Relaxed structures from a DFT study of these cases:
- a 2-atom Co cluster on Ge(100)-(2×1), with one H on each dimer atom
- a single Co adatom on Ge(100)-(2×1), with one H on each dimer atom
- a 3-atom Co cluster on Ge(100)-(2×1), with one H on each dimer atom

They can include metastable forms and reference structures, such as a clean host or a free molecule. Learned potentials proposed many of the starting structures, and made any amorphous part.

A slab (CoGe56H24, net moment 1 μB), relaxed in r2SCAN+rVV10 with the first 32 atoms held:
81
Lattice="11.3135 0 0 0 11.3135 0 0 0 29.2" pbc="T T F"
H 3.676 0.85 2.007
H 9.33 0.848 2
H 4.807 1.982 2.007
H 10.466 1.984 2
H 0.845 3.676 2
H 6.504 3.679 2.007
H 1.981 4.812 2
H 7.635 4.81 2.007
H 3.673 6.505 2
H 9.332 6.507 2.007
H 4.81 7.641 2
H 10.464 7.638 2.007
H 0.847 9.335 2.007
H 6.502 9.333 2
H 1.979 10.467 2.007
H 7.638 10.469 2
Ge 2.827 0.002 2.937
Ge 8.484 0.002 2.937
Ge -0.001 2.83 2.937
Ge 5.656 2.83 2.937
Ge 2.827 5.659 2.937
Ge 8.484 5.659 2.937
Ge -0.001 8.487 2.937
Ge 5.656 8.487 2.937
Ge 1.413 1.416 4.352
Ge 7.07 1.416 4.352
Ge 4.241 4.244 4.352
Ge 9.898 4.244 4.352
Ge 1.413 7.073 4.352
Ge 7.07 7.073 4.352
Ge 4.241 9.901 4.352
Ge 9.898 9.901 4.352
Ge 11.309 0.005 5.775
Ge 8.502 2.812 5.757
Ge 2.801 2.852 5.756
Ge 0.006 5.645 5.757
Ge 5.637 5.677 5.77
Ge 2.852 8.462 5.769
Ge 8.462 8.512 5.756
Ge 5.669 11.308 5.757
Ge 4.231 1.419 7.087
Ge 7.074 4.24 7.106
Ge 9.895 7.083 7.087
Ge 1.425 9.889 7.117
Ge 9.9 1.414 7.228
Ge 1.404 4.254 7.238
Ge 7.061 9.91 7.239
Ge 4.244 7.07 7.27
Ge 5.634 2.829 8.46
Ge 8.486 5.68 8.461
Ge 0.007 8.464 8.471
Ge 2.85 11.307 8.472
Ge 0.056 2.831 8.728
Ge 2.813 5.651 8.726
Ge 5.663 8.501 8.726
Ge 8.483 11.258 8.729
Co 9.121 2.194 9.495
Ge 1.521 1.327 10.022
Ge 6.914 1.458 10.03
Ge 4.307 4.162 10.017
Ge 9.856 4.4 10.03
Ge 7.152 7.007 10.017
Ge 1.337 7.138 10.035
Ge 9.986 9.793 10.022
Ge 4.176 9.977 10.035
Ge 5.108 0.517 11.344
Ge 3.361 2.303 11.304
Ge 7.926 3.388 11.314
Ge 6.178 5.136 11.252
Ge 10.797 6.206 11.345
Ge 9.011 7.953 11.304
Ge 2.3 9.014 11.278
Ge 0.531 10.782 11.275
H 2.968 2.691 12.74
H 8.314 2.999 12.75
H 5.833 5.481 12.712
H 8.623 8.346 12.741
H 2.673 8.641 12.725
H 0.148 11.166 12.716
H 5.525 0.138 12.776
H 11.176 5.79 12.776

A slab (CoGe56H24, net moment 1 μB), relaxed in r2SCAN+rVV10 with the first 32 atoms held:
81
Lattice="11.3135 0 0 0 11.3135 0 0 0 29.2" pbc="T T F"
H 3.676 0.85 2.007
H 9.33 0.848 2
H 4.807 1.982 2.007
H 10.466 1.984 2
H 0.845 3.676 2
H 6.504 3.679 2.007
H 1.981 4.812 2
H 7.635 4.81 2.007
H 3.673 6.505 2
H 9.332 6.507 2.007
H 4.81 7.641 2
H 10.464 7.638 2.007
H 0.847 9.335 2.007
H 6.502 9.333 2
H 1.979 10.467 2.007
H 7.638 10.469 2
Ge 2.827 0.002 2.937
Ge 8.484 0.002 2.937
Ge -0.001 2.83 2.937
Ge 5.656 2.83 2.937
Ge 2.827 5.659 2.937
Ge 8.484 5.659 2.937
Ge -0.001 8.487 2.937
Ge 5.656 8.487 2.937
Ge 1.413 1.416 4.352
Ge 7.07 1.416 4.352
Ge 4.241 4.244 4.352
Ge 9.898 4.244 4.352
Ge 1.413 7.073 4.352
Ge 7.07 7.073 4.352
Ge 4.241 9.901 4.352
Ge 9.898 9.901 4.352
Ge 11.3 0.021 5.757
Ge 8.502 2.809 5.761
Ge 2.802 2.852 5.761
Ge 0.02 5.637 5.76
Ge 5.633 5.683 5.76
Ge 2.849 8.466 5.76
Ge 8.465 8.499 5.758
Ge 5.676 11.297 5.761
Ge 4.237 1.417 7.087
Ge 7.068 4.248 7.087
Ge 9.9 7.067 7.091
Ge 1.419 9.899 7.091
Ge 9.905 1.413 7.239
Ge 7.072 9.894 7.239
Ge 1.408 4.246 7.257
Ge 4.24 7.077 7.257
Ge 5.599 2.886 8.45
Ge 11.309 8.49 8.449
Ge 2.832 0.009 8.46
Ge 8.476 5.654 8.46
Ge 11.303 2.828 8.715
Ge 2.817 5.669 8.718
Ge 5.658 8.496 8.715
Ge 8.497 11.302 8.681
Ge 6.987 1.499 9.886
Ge 1.485 1.343 10.001
Ge 4.292 4.194 10.044
Ge 9.805 4.308 10.022
Ge 7.143 7.001 10.001
Ge 1.326 7.16 10.008
Ge 9.974 9.825 10.004
Ge 4.177 9.994 10.022
Ge 5.146 0.503 11.342
Ge 3.352 2.289 11.263
Ge 7.983 3.34 11.343
Ge 6.196 5.134 11.262
Ge 10.778 6.189 11.265
Ge 9.007 7.96 11.262
Ge 2.296 9.021 11.265
Ge 0.525 10.792 11.262
Co 6.942 1.544 12.33
H 2.94 2.685 12.695
H 5.8 5.546 12.695
H 11.158 5.824 12.711
H 8.625 8.349 12.702
H 2.662 8.642 12.711
H 0.137 11.174 12.702
H 6.695 1.154 13.822
H 7.332 1.79 13.822

A slab (CoGe56H24, net moment 1 μB), relaxed in r2SCAN+rVV10 with the first 32 atoms held:
81
Lattice="11.3135 0 0 0 11.3135 0 0 0 29.2" pbc="T T F"
H 3.676 0.85 2.007
H 9.33 0.848 2
H 4.807 1.982 2.007
H 10.466 1.984 2
H 0.845 3.676 2
H 6.504 3.679 2.007
H 1.981 4.812 2
H 7.635 4.81 2.007
H 3.673 6.505 2
H 9.332 6.507 2.007
H 4.81 7.641 2
H 10.464 7.638 2.007
H 0.847 9.335 2.007
H 6.502 9.333 2
H 1.979 10.467 2.007
H 7.638 10.469 2
Ge 2.827 0.002 2.937
Ge 8.484 0.002 2.937
Ge -0.001 2.83 2.937
Ge 5.656 2.83 2.937
Ge 2.827 5.659 2.937
Ge 8.484 5.659 2.937
Ge -0.001 8.487 2.937
Ge 5.656 8.487 2.937
Ge 1.413 1.416 4.352
Ge 7.07 1.416 4.352
Ge 4.241 4.244 4.352
Ge 9.898 4.244 4.352
Ge 1.413 7.073 4.352
Ge 7.07 7.073 4.352
Ge 4.241 9.901 4.352
Ge 9.898 9.901 4.352
Ge 11.287 0.03 5.766
Ge 2.808 2.84 5.767
Ge 8.505 2.808 5.761
Ge 0.021 5.644 5.77
Ge 5.638 5.675 5.757
Ge 2.849 8.461 5.764
Ge 8.49 8.499 5.761
Ge 5.66 11.299 5.756
Ge 4.22 1.397 7.117
Ge 7.07 4.244 7.088
Ge 9.925 7.087 7.135
Ge 1.408 9.9 7.092
Ge 1.403 4.231 7.248
Ge 4.25 7.075 7.248
Ge 7.083 9.906 7.197
Ge 9.897 1.424 7.26
Ge 5.633 2.842 8.449
Ge 8.5 5.642 8.459
Ge 11.294 8.572 8.543
Ge 2.808 11.272 8.518
Ge 8.448 -0.001 8.677
Ge 0.026 2.804 8.732
Ge 2.816 5.658 8.688
Ge 5.726 8.47 8.66
Ge 6.984 1.508 9.981
Ge 4.278 4.153 10.016
Ge 9.838 4.311 10.016
Ge 7.146 6.964 9.999
Ge 4.295 9.966 9.989
Ge 1.401 1.238 10.094
Ge 1.349 7.137 10.08
Ge 9.877 9.917 10.106
Co 1.003 10.024 10.458
Ge 5.139 0.558 11.277
Ge 3.308 2.269 11.261
Ge 7.95 3.358 11.261
Ge 6.161 5.113 11.259
Ge 10.748 6.2 11.297
Ge 8.969 7.964 11.271
Ge 2.697 8.75 11.335
Ge 11.094 0.119 11.808
H 1.06 9.958 11.982
H 5.534 0.161 12.711
H 2.985 2.654 12.719
H 8.31 2.967 12.706
H 5.803 5.511 12.703
H 11.12 5.825 12.744
H 8.583 8.302 12.725
H 3.006 8.439 12.803

A slab (CoGe56H24, net moment 1 μB), relaxed in r2SCAN+rVV10 with the first 32 atoms held:
81
Lattice="11.3135 0 0 0 11.3135 0 0 0 29.2" pbc="T T F"
H 3.676 0.85 2.007
H 9.33 0.848 2
H 4.807 1.982 2.007
H 10.466 1.984 2
H 0.845 3.676 2
H 6.504 3.679 2.007
H 1.981 4.812 2
H 7.635 4.81 2.007
H 3.673 6.505 2
H 9.332 6.507 2.007
H 4.81 7.641 2
H 10.464 7.638 2.007
H 0.847 9.335 2.007
H 6.502 9.333 2
H 1.979 10.467 2.007
H 7.638 10.469 2
Ge 2.827 0.002 2.937
Ge 8.484 0.002 2.937
Ge -0.001 2.83 2.937
Ge 5.656 2.83 2.937
Ge 2.827 5.659 2.937
Ge 8.484 5.659 2.937
Ge -0.001 8.487 2.937
Ge 5.656 8.487 2.937
Ge 1.413 1.416 4.352
Ge 7.07 1.416 4.352
Ge 4.241 4.244 4.352
Ge 9.898 4.244 4.352
Ge 1.413 7.073 4.352
Ge 7.07 7.073 4.352
Ge 4.241 9.901 4.352
Ge 9.898 9.901 4.352
Ge 11.307 0.007 5.764
Ge 8.504 2.81 5.757
Ge 2.792 2.86 5.755
Ge 0.005 5.646 5.755
Ge 5.637 5.677 5.766
Ge 2.854 8.46 5.763
Ge 8.454 8.522 5.755
Ge 5.668 11.309 5.755
Ge 4.226 1.425 7.08
Ge 7.075 4.239 7.103
Ge 9.889 7.088 7.08
Ge 1.424 9.89 7.103
Ge 9.903 1.411 7.232
Ge 1.391 4.253 7.245
Ge 7.061 9.923 7.245
Ge 4.245 7.069 7.267
Ge 5.632 2.83 8.454
Ge 8.484 5.682 8.453
Ge 0.006 8.469 8.457
Ge 2.845 11.308 8.457
Ge 0.03 2.817 8.721
Ge 2.81 5.652 8.719
Ge 5.662 8.505 8.719
Ge 8.497 11.284 8.721
Co 9.068 2.246 9.6
Ge 1.516 1.323 10.007
Ge 6.897 1.473 10.042
Ge 4.306 4.163 10.006
Ge 9.841 4.417 10.041
Ge 7.151 7.008 10.006
Ge 1.336 7.15 10.022
Ge 9.991 9.798 10.007
Ge 4.165 9.979 10.022
Ge 6.16 5.154 11.248
Ge 5.093 0.511 11.332
Ge 3.357 2.301 11.286
Ge 10.803 6.221 11.332
Ge 9.013 7.958 11.286
Ge 2.295 9.02 11.268
Ge 0.531 10.784 11.264
Ge 7.894 3.42 11.353
H 2.968 2.685 12.724
H 5.797 5.517 12.698
H 8.63 8.346 12.724
H 2.668 8.646 12.713
H 0.149 11.165 12.705
H 5.505 0.137 12.765
H 8.261 3.054 12.798
H 11.178 5.809 12.764

A slab (CoGe56H24, net moment 1 μB), relaxed in PBEsol with the first 32 atoms held:
81
Lattice="11.3135 0 0 0 11.3135 0 0 0 29.2" pbc="T T F"
H 3.676 0.85 2.007
H 9.33 0.848 2
H 4.807 1.982 2.007
H 10.466 1.984 2
H 0.845 3.676 2
H 6.504 3.679 2.007
H 1.981 4.812 2
H 7.635 4.81 2.007
H 3.673 6.505 2
H 9.332 6.507 2.007
H 4.81 7.641 2
H 10.464 7.638 2.007
H 0.847 9.335 2.007
H 6.502 9.333 2
H 1.979 10.467 2.007
H 7.638 10.469 2
Ge 2.827 0.002 2.937
Ge 8.484 0.002 2.937
Ge -0.001 2.83 2.937
Ge 5.656 2.83 2.937
Ge 2.827 5.659 2.937
Ge 8.484 5.659 2.937
Ge -0.001 8.487 2.937
Ge 5.656 8.487 2.937
Ge 1.413 1.416 4.352
Ge 7.07 1.416 4.352
Ge 4.241 4.244 4.352
Ge 9.898 4.244 4.352
Ge 1.413 7.073 4.352
Ge 7.07 7.073 4.352
Ge 4.241 9.901 4.352
Ge 9.898 9.901 4.352
Ge 8.496 2.818 5.748
Ge 11.288 0.026 5.798
Ge 2.798 2.853 5.752
Ge 0.014 5.638 5.762
Ge 5.636 5.678 5.772
Ge 2.848 8.466 5.776
Ge 8.461 8.516 5.752
Ge 5.677 11.299 5.762
Ge 4.223 1.41 7.081
Ge 7.077 4.237 7.109
Ge 9.904 7.091 7.082
Ge 1.418 9.896 7.131
Ge 9.866 1.447 7.262
Ge 1.405 4.233 7.251
Ge 4.245 7.069 7.279
Ge 7.081 9.909 7.251
Ge 5.642 2.808 8.446
Ge 8.506 5.672 8.447
Ge 0.015 8.454 8.49
Ge 2.86 11.299 8.49
Ge 2.828 5.632 8.743
Ge 5.682 8.486 8.742
Ge 0.08 2.816 8.782
Ge 8.497 11.235 8.783
Co 9.132 2.184 9.461
Ge 6.925 1.41 9.981
Ge 4.338 4.135 10.026
Ge 9.905 4.39 9.982
Ge 7.179 6.976 10.026
Ge 1.548 1.311 10.067
Ge 1.347 7.124 10.053
Ge 10.003 9.766 10.067
Ge 4.191 9.968 10.053
Ge 6.241 5.073 11.244
Ge 3.402 2.285 11.332
Ge 7.991 3.324 11.254
Ge 9.028 7.913 11.332
Ge 2.309 9.005 11.299
Ge 0.547 10.767 11.309
Ge 5.139 0.51 11.362
Ge 10.805 6.176 11.363
H 8.362 2.951 12.711
H 5.919 5.394 12.727
H 5.577 0.132 12.8
H 3.028 2.678 12.784
H 11.182 5.739 12.801
H 8.635 8.287 12.784
H 2.686 8.628 12.755
H 0.173 11.141 12.766

A slab (CoGe56H24, net moment 1 μB), relaxed in rev-vdW-DF2 with the first 32 atoms held:
81
Lattice="11.3135 0 0 0 11.3135 0 0 0 29.2" pbc="T T F"
H 3.676 0.85 2.007
H 9.33 0.848 2
H 4.807 1.982 2.007
H 10.466 1.984 2
H 0.845 3.676 2
H 6.504 3.679 2.007
H 1.981 4.812 2
H 7.635 4.81 2.007
H 3.673 6.505 2
H 9.332 6.507 2.007
H 4.81 7.641 2
H 10.464 7.638 2.007
H 0.847 9.335 2.007
H 6.502 9.333 2
H 1.979 10.467 2.007
H 7.638 10.469 2
Ge 2.827 0.002 2.937
Ge 8.484 0.002 2.937
Ge -0.001 2.83 2.937
Ge 5.656 2.83 2.937
Ge 2.827 5.659 2.937
Ge 8.484 5.659 2.937
Ge -0.001 8.487 2.937
Ge 5.656 8.487 2.937
Ge 1.413 1.416 4.352
Ge 7.07 1.416 4.352
Ge 4.241 4.244 4.352
Ge 9.898 4.244 4.352
Ge 1.413 7.073 4.352
Ge 7.07 7.073 4.352
Ge 4.241 9.901 4.352
Ge 9.898 9.901 4.352
Ge 11.289 0.026 5.82
Ge 8.496 2.818 5.788
Ge 2.797 2.853 5.783
Ge 0.008 5.643 5.793
Ge 5.637 5.677 5.801
Ge 2.845 8.469 5.803
Ge 8.461 8.517 5.783
Ge 5.671 11.306 5.793
Ge 4.221 1.416 7.149
Ge 9.898 7.093 7.149
Ge 7.074 4.24 7.175
Ge 1.415 9.899 7.186
Ge 9.87 1.444 7.329
Ge 1.4 4.238 7.305
Ge 4.242 7.072 7.327
Ge 7.076 9.914 7.305
Ge 5.636 2.819 8.546
Ge 8.496 5.678 8.547
Ge 0.013 8.461 8.578
Ge 2.853 11.301 8.578
Ge 0.051 2.81 8.849
Ge 2.822 5.639 8.82
Ge 5.675 8.492 8.82
Ge 8.504 11.263 8.849
Co 9.078 2.237 9.75
Ge 6.907 1.425 10.123
Ge 4.324 4.151 10.144
Ge 9.89 4.408 10.123
Ge 7.163 6.99 10.144
Ge 1.529 1.318 10.168
Ge 1.35 7.132 10.167
Ge 9.996 9.786 10.168
Ge 4.183 9.965 10.167
Ge 6.2 5.114 11.418
Ge 5.123 0.502 11.512
Ge 3.37 2.303 11.472
Ge 7.961 3.354 11.504
Ge 10.813 6.192 11.513
Ge 9.011 7.944 11.472
Ge 2.312 9.003 11.452
Ge 0.529 10.785 11.456
H 5.575 0.108 12.948
H 2.973 2.707 12.922
H 5.825 5.489 12.882
H 11.206 5.74 12.949
H 8.607 8.342 12.922
H 2.711 8.604 12.904
H 0.132 11.182 12.907
H 8.311 3.002 12.979

A slab (Co2Ge56H24, net moment 4 μB), relaxed in r2SCAN+rVV10 with the first 32 atoms held:
82
Lattice="11.3135 0 0 0 11.3135 0 0 0 29.2" pbc="T T F"
H 3.676 0.85 2.007
H 9.33 0.848 2
H 4.807 1.982 2.007
H 10.466 1.984 2
H 0.845 3.676 2
H 6.504 3.679 2.007
H 1.981 4.812 2
H 7.635 4.81 2.007
H 3.673 6.505 2
H 9.332 6.507 2.007
H 4.81 7.641 2
H 10.464 7.638 2.007
H 0.847 9.335 2.007
H 6.502 9.333 2
H 1.979 10.467 2.007
H 7.638 10.469 2
Ge 2.827 0.002 2.937
Ge 8.484 0.002 2.937
Ge -0.001 2.83 2.937
Ge 5.656 2.83 2.937
Ge 2.827 5.659 2.937
Ge 8.484 5.659 2.937
Ge -0.001 8.487 2.937
Ge 5.656 8.487 2.937
Ge 1.413 1.416 4.352
Ge 7.07 1.416 4.352
Ge 4.241 4.244 4.352
Ge 9.898 4.244 4.352
Ge 1.413 7.073 4.352
Ge 7.07 7.073 4.352
Ge 4.241 9.901 4.352
Ge 9.898 9.901 4.352
Ge 5.673 0.003 5.755
Ge 11.277 0.025 5.769
Ge 8.504 2.795 5.759
Ge 2.804 2.865 5.769
Ge 0.032 5.639 5.76
Ge 5.636 5.655 5.764
Ge 2.828 8.469 5.756
Ge 8.487 8.506 5.765
Ge 4.255 1.45 7.099
Ge 7.061 4.201 7.1
Ge 9.936 7.078 7.104
Ge 1.377 9.885 7.099
Ge 4.2 7.038 7.216
Ge 7.106 9.948 7.213
Ge 9.889 1.418 7.275
Ge 1.412 4.256 7.274
Ge 2.773 0.053 8.402
Ge 8.556 5.577 8.403
Ge 5.659 2.822 8.539
Ge 0.003 8.484 8.54
Ge 5.681 8.467 8.535
Ge 11.296 2.848 8.73
Ge 8.487 0.006 8.77
Ge 2.824 5.657 8.77
Ge 7.193 6.993 9.777
Ge 4.195 9.95 9.791
Ge 1.473 1.361 10.013
Ge 7.015 1.499 10.127
Ge 4.381 4.238 10.086
Ge 9.817 4.325 10.068
Ge 1.327 7.128 10.127
Ge 9.907 9.766 10.089
Ge 5.029 0.462 11.204
Ge 2.366 9.114 11.203
Ge 3.335 2.325 11.27
Ge 7.895 3.471 11.342
Ge 10.667 6.25 11.342
Ge 0.508 10.814 11.269
Ge 6.152 5.335 11.416
Ge 8.815 8.004 11.434
Co 6.453 7.673 11.998
Co 4.749 9.371 12.279
H 4.888 7.717 12.45
H 6.403 9.24 12.436
H 2.972 2.595 12.742
H 3.067 9.09 12.706
H 5.048 11.063 12.698
H 0.241 11.175 12.743
H 8.339 3.075 12.765
H 11.068 5.801 12.762

A slab (Co2Ge56H24, net moment 4 μB), relaxed in r2SCAN+rVV10 with the first 32 atoms held:
82
Lattice="11.3135 0 0 0 11.3135 0 0 0 29.2" pbc="T T F"
H 3.676 0.85 2.007
H 9.33 0.848 2
H 4.807 1.982 2.007
H 10.466 1.984 2
H 0.845 3.676 2
H 6.504 3.679 2.007
H 1.981 4.812 2
H 7.635 4.81 2.007
H 3.673 6.505 2
H 9.332 6.507 2.007
H 4.81 7.641 2
H 10.464 7.638 2.007
H 0.847 9.335 2.007
H 6.502 9.333 2
H 1.979 10.467 2.007
H 7.638 10.469 2
Ge 2.827 0.002 2.937
Ge 8.484 0.002 2.937
Ge -0.001 2.83 2.937
Ge 5.656 2.83 2.937
Ge 2.827 5.659 2.937
Ge 8.484 5.659 2.937
Ge -0.001 8.487 2.937
Ge 5.656 8.487 2.937
Ge 1.413 1.416 4.352
Ge 7.07 1.416 4.352
Ge 4.241 4.244 4.352
Ge 9.898 4.244 4.352
Ge 1.413 7.073 4.352
Ge 7.07 7.073 4.352
Ge 4.241 9.901 4.352
Ge 9.898 9.901 4.352
Ge 11.288 0.034 5.757
Ge 2.817 2.83 5.761
Ge 8.5 2.81 5.769
Ge 0.023 5.629 5.759
Ge 5.655 5.673 5.75
Ge 2.846 8.477 5.753
Ge 8.449 8.512 5.756
Ge 5.678 11.292 5.77
Ge 4.223 1.383 7.118
Ge 7.062 4.237 7.114
Ge 9.871 7.054 7.064
Ge 1.406 9.912 7.083
Ge 1.421 4.217 7.237
Ge 4.29 7.105 7.203
Ge 9.896 1.421 7.261
Ge 7.068 9.903 7.271
Ge 11.216 8.541 8.398
Ge 5.641 2.804 8.478
Ge 8.491 5.654 8.472
Ge 2.823 11.267 8.507
Ge 2.853 5.696 8.589
Ge 8.482 0.008 8.729
Ge 0.009 2.821 8.728
Ge 5.65 8.499 8.748
Ge 1.433 7.298 9.776
Ge 1.436 1.267 10.04
Ge 6.996 1.497 10.036
Ge 4.326 4.271 9.976
Ge 9.885 4.359 10.024
Ge 7.176 7.013 10.024
Ge 9.974 9.838 10.044
Ge 4.083 9.88 10.103
Ge 3.346 2.274 11.198
Ge 5.135 0.488 11.28
Ge 8.007 3.36 11.265
Ge 6.243 5.128 11.273
Ge 10.91 6.207 11.275
Ge 9.063 7.936 11.283
Ge 0.584 10.653 11.327
Ge 2.361 8.819 11.571
Co 1.819 6.386 11.964
Co 3.147 4.443 12.214
H 3.363 6.107 12.36
H 1.543 4.929 12.58
H 2.954 2.857 12.746
H 8.356 2.988 12.718
H 5.842 5.46 12.727
H 8.676 8.323 12.723
H 0.109 11.13 12.716
H 5.472 0.229 12.762

A slab (Co2Ge56H24, net moment 4 μB), relaxed in r2SCAN+rVV10 with the first 32 atoms held:
82
Lattice="11.3135 0 0 0 11.3135 0 0 0 29.2" pbc="T T F"
H 3.676 0.85 2.007
H 9.33 0.848 2
H 4.807 1.982 2.007
H 10.466 1.984 2
H 0.845 3.676 2
H 6.504 3.679 2.007
H 1.981 4.812 2
H 7.635 4.81 2.007
H 3.673 6.505 2
H 9.332 6.507 2.007
H 4.81 7.641 2
H 10.464 7.638 2.007
H 0.847 9.335 2.007
H 6.502 9.333 2
H 1.979 10.467 2.007
H 7.638 10.469 2
Ge 2.827 0.002 2.937
Ge 8.484 0.002 2.937
Ge -0.001 2.83 2.937
Ge 5.656 2.83 2.937
Ge 2.827 5.659 2.937
Ge 8.484 5.659 2.937
Ge -0.001 8.487 2.937
Ge 5.656 8.487 2.937
Ge 1.413 1.416 4.352
Ge 7.07 1.416 4.352
Ge 4.241 4.244 4.352
Ge 9.898 4.244 4.352
Ge 1.413 7.073 4.352
Ge 7.07 7.073 4.352
Ge 4.241 9.901 4.352
Ge 9.898 9.901 4.352
Ge 8.464 8.497 5.743
Ge 5.655 11.3 5.749
Ge 11.293 0.026 5.757
Ge 2.813 2.848 5.764
Ge 8.503 2.822 5.763
Ge 0.021 5.634 5.759
Ge 5.635 5.679 5.766
Ge 2.857 8.464 5.768
Ge 4.253 1.428 7.112
Ge 7.093 4.276 7.108
Ge 9.907 7.082 7.079
Ge 1.426 9.916 7.085
Ge 9.896 1.422 7.24
Ge 1.415 4.236 7.249
Ge 7.023 9.863 7.19
Ge 4.248 7.066 7.271
Ge 0.04 8.47 8.437
Ge 2.818 0.018 8.472
Ge 5.685 2.852 8.472
Ge 8.491 5.715 8.483
Ge 8.449 11.261 8.587
Ge 11.305 2.839 8.718
Ge 2.826 5.644 8.717
Ge 5.671 8.472 8.742
Ge 9.816 9.692 9.884
Ge 1.48 1.365 10.042
Ge 6.99 1.385 9.957
Ge 4.33 4.164 10.024
Ge 9.879 4.4 10
Ge 1.316 7.119 10.017
Ge 4.144 9.964 10.005
Ge 7.247 7.09 10.097
Ge 7.985 3.44 11.203
Ge 2.272 8.993 11.238
Ge 0.459 10.734 11.157
Ge 5.107 0.504 11.266
Ge 3.372 2.301 11.293
Ge 6.179 5.189 11.266
Ge 10.736 6.281 11.316
Ge 8.951 8.075 11.652
Co 8.452 1.283 11.908
Co 9.687 10.452 12.253
H 5.535 0.14 12.701
H 3.011 2.682 12.739
H 8.407 2.791 12.713
H 5.843 5.449 12.746
H 11.234 5.772 12.685
H 2.601 8.675 12.708
H 11.254 10.89 12.756
H 8.919 0.281 13.127

A slab (Co2Ge56H24, net moment 4 μB), relaxed in r2SCAN+rVV10 with the first 32 atoms held:
82
Lattice="11.3135 0 0 0 11.3135 0 0 0 29.2" pbc="T T F"
H 3.676 0.85 2.007
H 9.33 0.848 2
H 4.807 1.982 2.007
H 10.466 1.984 2
H 0.845 3.676 2
H 6.504 3.679 2.007
H 1.981 4.812 2
H 7.635 4.81 2.007
H 3.673 6.505 2
H 9.332 6.507 2.007
H 4.81 7.641 2
H 10.464 7.638 2.007
H 0.847 9.335 2.007
H 6.502 9.333 2
H 1.979 10.467 2.007
H 7.638 10.469 2
Ge 2.827 0.002 2.937
Ge 8.484 0.002 2.937
Ge -0.001 2.83 2.937
Ge 5.656 2.83 2.937
Ge 2.827 5.659 2.937
Ge 8.484 5.659 2.937
Ge -0.001 8.487 2.937
Ge 5.656 8.487 2.937
Ge 1.413 1.416 4.352
Ge 7.07 1.416 4.352
Ge 4.241 4.244 4.352
Ge 9.898 4.244 4.352
Ge 1.413 7.073 4.352
Ge 7.07 7.073 4.352
Ge 4.241 9.901 4.352
Ge 9.898 9.901 4.352
Ge 11.299 0.018 5.747
Ge 8.495 2.829 5.747
Ge 2.806 2.851 5.773
Ge 0.023 5.621 5.759
Ge 5.632 5.682 5.769
Ge 2.864 8.462 5.753
Ge 8.462 8.506 5.759
Ge 5.651 11.309 5.756
Ge 4.228 1.414 7.126
Ge 7.071 4.251 7.109
Ge 9.892 7.052 7.08
Ge 1.443 9.911 7.072
Ge 9.907 1.442 7.199
Ge 7.014 9.88 7.225
Ge 1.403 4.231 7.278
Ge 4.243 7.077 7.272
Ge 0.098 8.4 8.385
Ge 2.792 0.013 8.498
Ge 5.675 2.819 8.481
Ge 8.472 5.677 8.482
Ge 8.502 11.281 8.561
Ge 11.286 2.804 8.737
Ge 2.838 5.646 8.72
Ge 5.623 8.521 8.756
Ge 10.116 9.811 9.833
Ge 4.313 4.149 10.018
Ge 9.785 4.308 10.023
Ge 7.128 7.023 10.043
Ge 1.374 7.144 10.039
Ge 1.397 1.272 10.076
Ge 4.112 10.005 10.063
Ge 6.884 1.51 10.164
Co 8.87 0.447 10.821
Ge 9.102 7.954 11.176
Ge 3.245 2.336 11.283
Ge 6.142 5.166 11.3
Ge 10.816 6.144 11.259
Ge 2.235 9.057 11.312
Ge 4.989 0.572 11.367
Ge 7.924 3.418 11.358
Ge 0.416 10.824 11.545
H 8.362 11.04 12.237
Co 9.625 9.973 12.292
H 2.877 2.783 12.708
H 5.742 5.549 12.735
H 11.172 5.797 12.715
H 2.692 8.578 12.706
H 5.361 0.187 12.807
H 8.332 3.141 12.815
H 8.813 8.584 12.764

A slab (Co2Ge56H24, net moment 4 μB), relaxed in r2SCAN+rVV10 with the first 32 atoms held:
82
Lattice="11.3135 0 0 0 11.3135 0 0 0 29.2" pbc="T T F"
H 3.676 0.85 2.007
H 9.33 0.848 2
H 4.807 1.982 2.007
H 10.466 1.984 2
H 0.845 3.676 2
H 6.504 3.679 2.007
H 1.981 4.812 2
H 7.635 4.81 2.007
H 3.673 6.505 2
H 9.332 6.507 2.007
H 4.81 7.641 2
H 10.464 7.638 2.007
H 0.847 9.335 2.007
H 6.502 9.333 2
H 1.979 10.467 2.007
H 7.638 10.469 2
Ge 2.827 0.002 2.937
Ge 8.484 0.002 2.937
Ge -0.001 2.83 2.937
Ge 5.656 2.83 2.937
Ge 2.827 5.659 2.937
Ge 8.484 5.659 2.937
Ge -0.001 8.487 2.937
Ge 5.656 8.487 2.937
Ge 1.413 1.416 4.352
Ge 7.07 1.416 4.352
Ge 4.241 4.244 4.352
Ge 9.898 4.244 4.352
Ge 1.413 7.073 4.352
Ge 7.07 7.073 4.352
Ge 4.241 9.901 4.352
Ge 9.898 9.901 4.352
Ge 5.673 0.002 5.749
Ge 11.273 0.026 5.763
Ge 8.507 2.793 5.759
Ge 2.8 2.87 5.765
Ge 0.031 5.64 5.758
Ge 5.634 5.656 5.76
Ge 2.833 8.468 5.759
Ge 8.487 8.505 5.763
Ge 4.248 1.447 7.089
Ge 7.049 4.192 7.095
Ge 9.929 7.07 7.108
Ge 1.365 9.879 7.093
Ge 4.209 7.036 7.222
Ge 7.108 9.952 7.206
Ge 9.888 1.416 7.278
Ge 1.412 4.262 7.275
Ge 2.753 0.061 8.38
Ge 8.533 5.567 8.405
Ge 5.656 2.807 8.534
Ge 5.691 8.473 8.536
Ge 11.308 8.482 8.543
Ge 11.29 2.857 8.722
Ge 2.824 5.659 8.771
Ge 8.493 11.311 8.773
Ge 7.322 7.113 9.782
Ge 4.183 9.965 9.752
Ge 1.476 1.372 9.999
Ge 7.013 1.49 10.13
Ge 4.388 4.233 10.078
Ge 9.811 4.335 10.066
Ge 1.319 7.128 10.131
Ge 9.911 9.761 10.104
Ge 5.019 0.449 11.191
Ge 2.364 9.122 11.189
Ge 3.345 2.321 11.261
Ge 7.899 3.46 11.341
Ge 10.652 6.26 11.346
Ge 0.516 10.823 11.255
Ge 6.165 5.325 11.424
Ge 8.854 8.063 11.6
Co 6.376 7.66 11.86
H 6.319 9.251 12.246
Co 4.682 9.371 12.222
H 4.829 7.728 12.393
H 2.97 2.596 12.729
H 11.081 5.771 12.745
H 3.062 9.152 12.72
H 4.973 11.021 12.687
H 0.261 11.184 12.73
H 8.339 3.075 12.766
